Crystal; System; Method; Remark; Result
alpha-quartz silica; defect pair of a F substitutional on O and a P substitutional on Si (FO–PSi), charge 0, C1 symmetry, local vibrational mode: the 2nd highest of 3, mainly a stretch of Si-F, in a phonon gap; PBEsol at r²SCAN's lattice; its lab check passed, but had no case like this; harmonic vibrational wavenumber 924 1/cm
otherwise H-covered Si(110); band of the bend of SiH bonded to three Si (6 modes per cell) at the reacting site before the step SiH2Cl* → SiH* + HCl(g) (at two bonded surface atoms (Si-SiH2Cl and Si-H)), 1.3 nm² cell; rev-vdW-DF2; -; intensity-weighted mean harmonic frequency 608 1/cm
β-Si3N4(0001) with 6.0 NH2 and 6.0 NH per nm²; band of the symmetric N-H stretch of NH2 bonded to Si (one mode per cell) at the reacting site after the step Mo(CO)6 → Mo(CO)5* + CO, 1.5 nm² cell; PBEsol; "such values missed their lab check in r2SCAN+rVV10; the product may have lower forms"; ω_harm 3406 1/cm
4H-silicon carbide; defect pair of a Ti substitutional on Si and H in an interstitial position (Ti_Si–H_i), 4H polytype, charge -1, Cs symmetry, local vibrational mode: the highest of 3, mainly a stretch of Ti-H; RPBE at r²SCAN's lattice; -; harmonic vibrational wavenumber 1677 1/cm
hydroxyl-terminated α-Al2O3(0001) (15.3 μ-OH/nm²); band of the C-C stretch of CH3 bonded to C (one mode per cell) at the reacting site after the step O-H* + Hf(MeCp)2Me(OMe) → O-Hf(MeCp)2(OMe)* + CH4, A_cell = 1.4 nm²; rev-vdW-DF2; "such values missed their lab check in r2SCAN+rVV10; the product may have lower forms"; ω_harm 628 1/cm
monoclinic hafnium oxide; defect pair of N in an interstitial position and N in an interstitial position (N_i–N_i), charge -1, Ci symmetry, local vibrational mode: the only one, mainly a stretch of N-N; HSE06 at r²SCAN's lattice; its lab check passed, but had no case like this; harmonic vibrational wavenumber 2138 1/cm